We ran PBEsol+D3 on BeAu2GeO4 (space group I-4) and found that its average DOS within approximately ±0.4 eV of the Fermi level is 0.497 states/eV per atom.
We ran PET-MAD-S 1.6 (machine-learned potential) on TiCuGaAl (space group Pmmm) (remark: without LO-TO splitting) and found that its ω_max(Γ) is 359 cm^-1.
We ran LDA on Zn3S2Te (space group I-4m2) and found that its average volume per atom is 21 Å³/atom.
We ran r2SCAN on tetragonal SrCuPF (space group P4/nmm, tetragonal) (cell parameters taken from SrCuAsF) and found that its softest optical mode frequency at q = 0 (negative if unstable) is 76.82 cm^-1.
When monoclinic LuYO3 (space group P2_1/m, monoclinic) is calculated with PBEsol, the ε(0) is 13.
We ran r2SCAN on tetragonal Lu2CrO6 (space group I-42m, tetragonal) (strained +1.5% in shear between [110] and [001]) and found that its ε(0) is 12.
We ran PBEsol on rhombohedral AgNaSn2Cl6 (space group R3, rhombohedral) and found that its elastic-constant Debye temperature TD is 95.61 K.
We ran PET-OMAD-S (machine-learned potential) on orthorhombic ZrTaAu8 (space group Cmmm, orthorhombic) and found that its E_f is -0.2 eV per atom.
When tetragonal GaVO4 (space group I-4, tetragonal) is calculated with TASK (remark: doubtful), the hole eff. mass (directional harmonic avg.) is 4.812 m₀.
We ran optB88-vdW on Sn2SSe (space group I41/amd) and found that its softest optical mode frequency at q = 0 (negative if unstable) is -72.89 cm^-1.
When rhombohedral Ti2TaVC4 (space group R-3m, rhombohedral) is calculated with PBEsol, the softest optical mode frequency at q = 0 (negative if unstable) is 121.2 cm^-1, the basal-plane resistivity due to electron-phonon scattering at room temperature is 25.79 μΩ cm, the 300 K lattice-scattering resistivity along c is 23.99 μΩ cm, the λep is 0.530 and the 300 K electron mean free path is 4.971 nm.
When Ta3W2Ti (space group P3m1) is calculated with MS0, the average volume per atom is 17 Å³/atom.
We ran r2SCAN on tetragonal ordered Sr0.5Ca0.5Ag (space group P4/mmm, tetragonal) and found that its E_f is -0.3 eV per atom.
We ran r2SCAN on Mo4InC2As (space group P-6m2) and found that its ρ is 8.812 g cm⁻³, its mean nearest-neighbour distance is 2.296 Å, its unit cell dimension a is 3.177 Å, its c lattice constant is 12.88 Å and its mean distance between the molybdenum site and the 3 closest atoms is 2.133 Å.
When tetragonal Rb2MnF4 (space group I4/mmm, tetragonal) is calculated with r2SCAN+rVV10, the maximum local spin moment is 4.403 μ_B.
We ran PET-MAD-S 1.6 (machine-learned potential) on tetragonal NaAgCdGeSe4 (space group I-4, tetragonal) and found that its average volume per atom is 27 Å³/atom.
When Mg5ZnTe2SSe3 (space group P1) is calculated with PBEsol, the average volume per atom is 27 Å³/atom.
We ran PBEsol+SOC on tetragonal Pd2Cu2InSn (space group I4mm, tetragonal) ((110)-plane biaxial strain: +0.8%) and found that its average DOS within approximately ±0.2 eV of the Fermi level is 0.403 states/eV per atom.
We ran r2SCAN on anhydrous copper nitroprusside (FeCuC5N6O) ((001)-plane biaxial strain: -2.4%) and found that its maximum local spin moment is 0.713 μ_B, its E(ε) − E(0) is 13.61 meV atom⁻¹ and its direction-averaged in-plane stress σip (positive for tension) is -4.931 GPa.
When tetragonal TaCo4Al5 (space group P4/mmm, tetragonal) is calculated with PBEsol, the room-temperature resistivity is 11 μΩ cm.
We ran rVV10 on tetragonal FeS (space group P4/nmm, tetragonal) (ε_[100] = -2%, uniaxial) and found that its average DOS within approximately ±0.2 eV of the Fermi level is 0.557 states/eV per atom, its average electron speed at the Fermi level is 2.996 10⁵ m/s, its E(ε) − E(0) is 1.830 meV atom⁻¹ and its uniaxial stress (+ tensile, − compressive) is -1.794 GPa.
When hexagonal SrCaNCl (space group P6_3mc, hexagonal) is calculated with v2-sregTM (remark: doubtful), the hole eff. mass (directional harmonic avg.) is 4.017 m₀.
We ran LDA on tetragonal Sr4PbO5 (space group I4, tetragonal) (remark: doubtful: it includes the strain energy of another functional's geometry) and found that its E_f is -2.7 eV per atom.
When tetragonal LaZnGe3 (space group I-4m2, tetragonal) is calculated with BEEF-vdW, the E_f is -0.3 eV per atom.